Crystal & Space group & Case & Method & Remark & Result \\
\hline
SrYCo4C4 & F222 & on the lattice of SrYIr4C4 & PBEsol & doubtful & average nearest-neighbour interatomic distance 2.223 Å \\
orthorhombic FeCoNi$_{2}$B$_{2}$ & Fmm2 & under +1.5% shear between [100] and [010] & PBE & - & average nearest-neighbour interatomic distance 2.124 Å; shortest B nearest-neighbour distance 2.103 Å; largest B–ligand distance in the first coordination shell 2.177 Å \\
rhombohedral ordered Zr$_{0.2}$Ti$_{0.8}$N & R$\bar{3}$m & +1.6% biaxial (0001) strain at constant perpendicular cell length & LDA & - & average nearest-neighbour interatomic distance 2.134 Å; shortest Ti nearest-neighbour distance 2.120 Å; largest Ti–ligand distance in the first coordination shell 2.128 Å \\
orthorhombic NaSrTa$_{2}$O$_{6}$ & Cmmm & +2% biaxial (001) strain at constant perpendicular cell length & LDA & - & average nearest-neighbour interatomic distance 2.147 Å; shortest O nearest-neighbour distance 1.993 Å; largest O–ligand distance in the first coordination shell 2.005 Å \\
TiAl3 & Pm-3m & on the lattice of HfAl3 & PBEsol & - & average nearest-neighbour interatomic distance 2.872 Å; ⟨d⟩ from the Ti site to its 12 NNs 2.872 Å \\
rhombohedral LaYScAlO$_{6}$ & R3 & +2.4% biaxial (10$\bar{1}$0) strain at constant perpendicular cell length & r2SCAN & - & average nearest-neighbour interatomic distance 2.037 Å; shortest O nearest-neighbour distance 1.922 Å; largest O–ligand distance in the first coordination shell 2.320 Å \\
rhombohedral ordered In$_{0.2}$Ga$_{0.4}$Al$_{0.4}$Sb & R3m & under +1.8% shear between [11$\bar{2}$0] and [1$\bar{1}$00] & PBEsol & - & average nearest-neighbour interatomic distance 2.670 Å; shortest In nearest-neighbour distance 2.752 Å; largest In–ligand distance in the first coordination shell 2.814 Å \\
WSeTe & - & two-dimensional crystal & PBEsol & - & average nearest-neighbour interatomic distance 2.631 Å; thickness excluding van der Waals radii 4.194 Å; lattice constant a 3.347 Å; b-axis length 5.954 Å; ⟨d⟩ from the W site to its 8 NNs 2.700 Å \\
cubic ordered Ba$_{0.5}$Ca$_{0.5}$Zr$_{0.5}$Ti$_{0.5}$O$_{3}$ & F$\bar{4}$3m & in the unit cell of BaPbZrTiO$_{6}$ & PBEsol & - & average nearest-neighbour interatomic distance 2.160 Å; ⟨d⟩ from the Ca site to its 12 NNs 2.865 Å \\
M'-yttrium tantalate & P2/c & +1.6% biaxial (001) strain at constant perpendicular cell length & PBE & - & average nearest-neighbour interatomic distance 2.000 Å; shortest O nearest-neighbour distance 1.895 Å; largest O–ligand distance in the first coordination shell 2.017 Å \\
monoclinic SnSi$_{3}$CGe$_{3}$ & Cm & under uniaxial strain of +1.5% in the [010] direction, other dimensions fixed & PBE & - & average nearest-neighbour interatomic distance 2.228 Å; shortest Sn nearest-neighbour distance 2.265 Å; largest Sn–ligand distance in the first coordination shell 2.265 Å \\
triclinic Si$_{2}$GeN$_{4}$ & P1 & under uniaxial strain of +1% in the [010] direction, other dimensions fixed & PBEsol & - & average nearest-neighbour interatomic distance 1.752 Å; shortest N nearest-neighbour distance 1.710 Å; largest N–ligand distance in the first coordination shell 1.867 Å \\
rhombohedral CoRuCu$_{4}$ & R$\bar{3}$m & in the unit cell of CoNiCu$_{4}$ & PBEsol & - & average nearest-neighbour interatomic distance 2.287 Å; ⟨d⟩ from the Ru site to its 8 NNs 2.390 Å \\
Nb2SiN & P4/mmm & +0.75% shear strain between [110] and [001] & r2SCAN & - & average nearest-neighbour interatomic distance 2.390 Å; shortest Si nearest-neighbour distance 2.390 Å; largest Si–ligand distance in the first coordination shell 2.430 Å \\
tetragonal BiGaO$_{3}$ & I4/mcm & in the unit cell of LuGaO$_{3}$ & PBE & - & average nearest-neighbour interatomic distance 2.016 Å; ⟨d⟩ from the Bi site to its 4 NNs 2.394 Å \\
rhombohedral BAlAsBi & R3m & in the unit cell of BAlAsSb & PBEsol & - & average nearest-neighbour interatomic distance 2.213 Å; ⟨d⟩ from the Bi site to its 3 NNs 2.359 Å \\
rhombohedral HfSiC$_{2}$ & R3m & +2.25% biaxial (0001) strain at constant perpendicular cell length & PBE & - & average nearest-neighbour interatomic distance 1.999 Å; shortest Hf nearest-neighbour distance 2.133 Å; largest Hf–ligand distance in the first coordination shell 2.233 Å \\
rhombohedral In$_{2}$NAs & R3m & +1% biaxial (11$\bar{2}$0) strain at constant perpendicular cell length & PBE & - & average nearest-neighbour interatomic distance 2.334 Å; shortest In nearest-neighbour distance 2.196 Å; largest In–ligand distance in the first coordination shell 2.365 Å \\
monoclinic ordered Al$_{0.5}$Ga$_{1.5}$O$_{3}$ & Cm & under uniaxial strain of +2% in the [001] direction, other dimensions fixed & PBE & - & average nearest-neighbour interatomic distance 1.889 Å; shortest Ga nearest-neighbour distance 1.861 Å; largest Ga–ligand distance in the first coordination shell 2.114 Å \\
tetragonal In$_{2}$CuO$_{4}$ & I4/mmm & in the unit cell of Y$_{2}$CuO$_{4}$ & PBEsol & - & average nearest-neighbour interatomic distance 2.082 Å; ⟨d⟩ from the In site to its 4 NNs 2.208 Å \\
tetragonal Zr$_{2}$CB & P4/mmm & in the unit cell of Zr$_{2}$CN & PBEsol & - & average nearest-neighbour interatomic distance 2.306 Å; ⟨d⟩ from the B site to its 6 NNs 2.307 Å \\
In3GaAs4 & R3m & on the lattice of In3GaP4 & r2SCAN & - & average nearest-neighbour interatomic distance 2.485 Å; ⟨d⟩ from the As site to its 4 NNs 2.512 Å \\
rhombohedral Tl$_{6}$SeO$_{6}$ & R$\bar{3}$ & in the unit cell of Tl$_{6}$TeO$_{6}$ & PBE & - & average nearest-neighbour interatomic distance 2.113 Å; ⟨d⟩ from the Se site to its 6 NNs 1.870 Å \\
SMoO6 & - & sheet & PBE & - & average nearest-neighbour interatomic distance 1.715 Å; thickness excluding van der Waals radii 7.547 Å; lattice constant a 3.530 Å; b-axis length 3.552 Å; ⟨d⟩ from the S site to its 5 NNs 1.793 Å \\